DFT results

Within r2SCAN+rVV10 with HSE06 band edges, Ag3PO4(110)/BaZrO3(110) is found to have a VBM of the film relative to the substrate of 0.20 eV and a CBM of the film relative to the substrate of -2.71 eV.

a-Nb0.8Hf0.2O1.75N0.44 deposited on GaN was studied in dielectric-dependent PBE0 (remark: a learned potential made the glass), where its theoretical insulator bandgap E_g equals 3.789 eV.

Within dielectric-dependent PBE0, a-GaLaO3 deposited on single-layer WSe2 (remark: a learned potential made the glass; this method failed its lab check) is found to have a theoretical insulator bandgap E_g of 5.277 eV.

Within r2SCAN, the a-ZrO2/largely disordered AlZr interface, with 4.5 interfacial O atoms per nm² (remark: a learned potential made the glass; this method failed its lab check) is found to have a metal gate effective work function of 3.639 eV.

Within r2SCAN+rVV10, a HfC(100)/WO3(001) junction (remark: this method failed a lab check: work of separation) is found to have a W_sep of 0.87 J/m2.

Within r2SCAN+rVV10, R-3m LiRhO2(0001) on P63/mmc MoS2(0001) is found to have a W_sep of 0.53 J/m2, a shortest distance across the interface of 2.71 Å and a dipole potential step across the interface of -1.52 eV.

Within r2SCAN, Cd_Ga or Cd_In at the In0.5Ga0.5P/GaAs(001) interface (1.56 × 10¹⁴ atoms per square centimeter) is found to have a segregation energy from bulk GaAs of -0.10 eV, a segregation energy from bulk In0.5Ga0.5P of -0.15 eV and a ΔE for solute transfer (bulk GaAs → bulk In0.5Ga0.5P) of 0.04 eV.

Within r2SCAN+rVV10, a SrMg2N2(0001)/LaN(100) junction is found to have a W_sep of 0.99 J/m2, a shortest distance across the interface of 2.09 Å and a dipole potential step across the interface of 0.06 eV.

Within r2SCAN+rVV10, an AlP(110)/SrTiO3(110) junction is found to have a W_sep of 1.73 J/m2, a shortest distance across the interface of 1.83 Å and a dipole potential step across the interface of 2.09 eV.

Within HSE06 with spin–orbit coupling, the InP–In0.25Al0.6875Ga0.0625As heterointerface, coherently strained to (001)-oriented InP is found to have a CBM of the second layer relative to the first layer of 0.480 eV, a VBM of the first layer relative to the second layer of -0.165 eV, a theoretical E_g(first layer) of 1.384 eV and a theoretical E_g(second layer) of 1.699 eV.

hexagonal MoTe2(0001)/UO2F2(0001) was studied in r2SCAN+rVV10 with HSE06 band edges, where its VBM of the film relative to the substrate equals 2.94 eV and its CBM of the film relative to the substrate equals -0.16 eV.

the BaxCa1−xHfO3 (x = 0.5)–CaxPb1−xHfO3 (x = 0.5) heterointerface, coherently strained to (001)-oriented Ba0.5Ca0.5HfO3 was studied in a dielectric-dependent hybrid with spin–orbit coupling, where its VBM of the first layer relative to the second layer equals -1.416 eV, its theoretical E_g(first layer) equals 6.051 eV and its theoretical E_g(second layer) equals 4.402 eV.

Within HSE06 with spin–orbit coupling, the InxGa1−xAs (x = 0.9375)–InxGa1−xSb (x = 0.125) heterointerface, coherently strained to (110)-oriented Al0.9375Ga0.0625Sb is found to have a CBM of the second layer relative to the first layer of 0.863 eV, a VBM of the first layer relative to the second layer of -0.546 eV, a theoretical E_g(first layer) of 0.099 eV and a theoretical E_g(second layer) of 0.416 eV.

RbErO2(10-14)/InNbO4(110) was studied in r2SCAN+rVV10 with HSE06 band edges (remark: 4f levels left out), where its VBM of the film relative to the substrate equals 1.27 eV and its CBM of the film relative to the substrate equals 1.49 eV.

the a-Al2O3/Mo3Zr interface was studied in r2SCAN (remark: a learned potential made the glass; this method failed a lab check: effective work function on HfO₂), where its metal gate effective work function equals 3.693 eV.

Within r2SCAN+rVV10, a hexagonal C(0001)/hexagonal MoTe2(0001) junction (remark: this method failed a lab check: work of separation) is found to have a W_sep of 0.34 J/m2.

Within r2SCAN+rVV10 with HSE06 band edges, Sr3P2O8(01-12)/InAs(110) is found to have a VBM of the film relative to the substrate of -2.79 eV and a CBM of the film relative to the substrate of 4.45 eV.

Within r2SCAN+rVV10, a GaAs(100)/Ba3In2O6(001) junction is found to have a W_sep of 1.00 J/m2, a shortest distance across the interface of 1.90 Å and a dipole potential step across the interface of 2.15 eV.

Within r2SCAN, a-SiO2/largely crystalline HfO2 with a layer of (Ga,V)O_x, Ga:V = 50:50 (remark: a learned potential made the glass) is found to have a shift in threshold voltage of -0.063 V, a thickness gain of 2.847 Å and a per-cation energy referenced to the corresponding crystalline oxide of 0.064 eV.

Within r2SCAN+rVV10 with HSE06 band edges, P63/mmc Dy(10-11) on F-43m BAs(110) (remark: this method failed a lab check: a barrier's change between two metals on one substrate; 4f levels left out) is found to have an electron barrier height of 1.31 eV and a hole barrier height of 0.44 eV.

Within r2SCAN+rVV10, a NiAl(110)/AuSn(10-11) junction is found to have a W_sep of 2.06 J/m2, a shortest distance across the interface of 2.49 Å and a contact potential of 0.47 eV.

a-Ga0.7Ba0.3O1.35 deposited on Si was studied in r2SCAN (remark: a learned potential made the glass; this method failed its lab check), where its gate dielectric density equals 4.958 g/cm3 and its ion-clamped dielectric constant of the insulator equals 3.205.

NbNi3 on AlN(0001) was studied in r2SCAN with HSE06 band edges (remark: this method failed its lab check), where its electron barrier height equals 2.88 eV and its hole barrier height equals 2.73 eV.

Within HSE06 with spin–orbit coupling, the Si0.8125Ge0.15625Sn0.03125–Si1−xGex (x = 0.5) heterointerface, coherently strained to (001)-oriented Si0.5Ge0.5 is found to have a CBM of the second layer relative to the first layer of 0.239 eV, a VBM of the first layer relative to the second layer of -0.144 eV, a theoretical E_g(first layer) of 0.874 eV and a theoretical E_g(second layer) of 0.968 eV.